Computed values

NbFeBa2O6 (P4/mmm, tetragonal), P4/mmm site ordering, fraction of unlike pairs = 67%
functional: RPBE
atomic volume: 14.2 Å3/atom